Q: What does HSE06 give for Ag2CdZn3Ga2S8 (P1) (at 2 GPa)?
A: The longest Ag bond length in the first coordination shell is 2.549 Å and the ΔV/V_0 is -2.608 %.

Q: What does LAK give for tetragonal GaNi6Ta (P4/mmm)?
A: The density of states within about 0.2 eV of the Fermi energy is 0.272 states/eV per atom.

Task: estimate the rev-vdW-DF2 result for trigonal Pt2MoSe3Te3 (P3m1).
Answer: volume 23 Å3/atom

Task: estimate the optB88-vdW result for tetragonal CIN (P4/nmm).
Answer: calculated lowest direct band-gap energy E_dir 4.441 eV

Task: estimate the PBEsol result for SrRhO3 (P63/mmc) (remark: without LO-TO splitting).
Answer: highest Γ-point phonon frequency 645 cm^-1

Q: What does PBEsol+SOC give for wolframite nickel(II) tungstate (+4.5% uniaxial strain along [010])?
A: The magnetic moment per atom is 0.3 Bohr magnetons per atom.

Q: What does GW (G0W0 from r²SCAN) give for alpha-zinc phosphide (-1% biaxial strain in the (001) plane)?
A: The calculated band-gap energy is 1.0 eV.
In experiments on unstrained Zn3P2 (P42/nmc), the band gap is 1.5 eV (300 K, direct).

Task: estimate the optB88-vdW result for rhombohedral SnMnTl4F12 (R-3m) (+1% biaxial strain in the (0001) plane).
Answer: magnetic moment per atom 0.2 Bohr magnetons per atom

Task: estimate the PET-MAD-S 1.6 (machine-learned potential) result for orthorhombic ordered Cd0.5Zn0.5Se (Pna2_1).
Answer: formation energy -0.8 eV atom⁻¹

Q: What does r2SCAN give for Nb4InGaC2 (P-6m2) (-2.4% biaxial strain in the (0001) plane, other dimensions held)?
A: The density of states within about 0.2 eV of the Fermi energy is 0.411 states/eV per atom, the strain-induced change in total energy is 23.19 meV/atom and the direction-averaged in-plane stress σ_ip (positive for tension) is -10.67 GPa.

Task: estimate the RPA@r²SCAN result for rhombohedral rhenium triboride (R-3m).
Answer: formation energy -0.1 eV atom⁻¹

Q: What does r²SCAN+D3(BJ) give for monoclinic indium selenide bromide (P2_1/m)?
A: The electron effective mass m* is 0.22 m₀.

Q: What does LDA give for triclinic C18H10Cl2O2S2 (P-1) (at 1 GPa) (remark: doubtful)?
A: The electron effective mass m* is 5.31 m₀.

Q: What does r2SCAN give for monoclinic Hg5SnSeTe5 (Pm)?
A: The density of states within about 0.4 eV of the Fermi energy is 0.303 states/eV per atom.

Task: estimate the HSE06 result for AgScSe2 (Ama2).
Answer: calculated band-gap energy 1.9 eV

Task: estimate the PET-MAD-S 1.6 (machine-learned potential) result for AuZnGa2 (Cmcm) (remark: without LO-TO splitting).
Answer: highest Γ-point phonon frequency 222 cm^-1

Q: What does r2SCAN give for AuNi2InSn4 (P-3m1) (-1% biaxial strain in the (11-20) plane)?
A: The calculated band-gap energy is 0.0 eV.

Q: What does r2SCAN give for orthorhombic Cu2Ti (Cmcm) (+0.75% uniaxial strain along [001])?
A: The density of states within about 0.2 eV of the Fermi energy is 0.521 states/eV per atom, the strain-induced change in total energy is 0.567 meV/atom and the uniaxial tensile stress (negative in compression) is 1.651 GPa.

Task: estimate the r2SCAN result for tetragonal SnRaLiNaTe4 (I-4).
Answer: onset energy of strong light absorption (abs. coeff. 10/μm) 2.283 eV, reflectance (589 nm) 27.80 %, refractive index n (λ = 589 nm) 3.226, extinction coefficient κ (λ = 589 nm) 0.116, refractive index n (λ = 193 nm) 1.450 and extinction coefficient κ (λ = 193 nm) 1.925

Task: estimate the PBEsol+DMFT result for rhombohedral Sn3TiS7Se (R3m) (-1% uniaxial strain along [0001]).
Answer: maximum long-time d-shell magnetic moment in the paramagnetic phase 0.041 Bohr magnetons and maximum equal-time d-shell moment 1.393 Bohr magnetons

Task: estimate the DD-RSH-CAM result for monoclinic TaMg2N3 (C2/c) (-1.5% uniaxial strain along [010]).
Answer: calculated band-gap energy 3.1 eV

Task: estimate the r2SCAN result for tetragonal PdPtCoSi3 (P4mm) (at 10 GPa).
Answer: ΔV/V_0 -4.481 %

Task: estimate the optPBE-vdW result for Ru2CoAl (P4/mmm).
Answer: elastic constant C12 113.0 GPa, elastic constant C13 173.7 GPa, elastic constant C33 299.3 GPa, elastic constant C44 127.2 GPa, largest local spin magnetic moment μ_spin 1.354 Bohr magnetons and Hill-averaged Poisson ratio 0.306

Task: estimate the r²SCAN+D3(BJ)-ATM result for monoclinic C6H5NO3 (P2_1/m) (at 4 GPa).
Answer: directionally averaged hole effective mass (harmonic mean) 1.619 m₀

Task: estimate the PBEsol result for monoclinic In2HgCu2S5 (Cm).
Answer: formation energy -0.5 eV atom⁻¹

Q: What does PBEsol give for tetragonal Pd2Co3Fe3 (P4mm) (at 3 GPa)?
A: The density of states within about 0.2 eV of the Fermi energy is 0.685 states/eV per atom, the spin polarisation near the Fermi level is -54.87 % and the largest local spin magnetic moment μ_spin is 2.833 Bohr magnetons.

Task: estimate the r2SCAN result for tetragonal Ba2OSe (P4/nmm).
Answer: volume 30 Å3/atom

Task: estimate the MS-PBEl result for hexagonal AlZn2Y (P6_3/mmc).
Answer: formation energy -0.4 eV atom⁻¹

Q: What does MS2 give for Zr3Au5 (P4/mmm)?
A: The density of states within about 0.2 eV of the Fermi energy is 0.619 states/eV per atom.

Q: What does PBEsol give for orthorhombic GaAlIn2Zr4 (Cmmm) (+2% biaxial strain in the (001) plane, other dimensions held)?
A: The density of states within about 0.4 eV of the Fermi energy is 0.699 states/eV per atom, the strain-induced change in total energy is 12.18 meV/atom and the direction-averaged in-plane stress σ_ip (positive for tension) is 4.645 GPa.

Q: What does LDA give for rock salt lead(II) telluride?
A: The bulk modulus B is 49 GPa.
In the lab, it shows a bulk modulus of 41.1 GPa (303 K).

Q: What does r²SCAN+SOC give for hexagonal Zr4O2SbS (P-6m2) (+2.25% shear strain between [0001] and [1-100])?
A: The density of states within about 0.2 eV of the Fermi energy is 0.488 states/eV per atom, the strain-induced change in total energy is 1.946 meV/atom and the tangential stress is 1.716 GPa.